Calculations on monoclinic Na4PbSi2Te6 (space group #5) with r²SCAN+rVV10 yield a nearest neighbours (Si–Si) of 2.35 Å, a nearest neighbours (Si–Te) of 2.51 Å, a nearest neighbours (Na–Te) of 3.19 Å and a nearest neighbours (Pb–Te) of 3.25 Å.

Calculations on monoclinic LaAcCuS4 (space group #11) with DFT-r2SCAN yield a nearest neighbours (Cu–S) of 2.25 Å, a nearest neighbours (La–S) of 2.87 Å and a nearest neighbours (Ac–S) of 2.98 Å.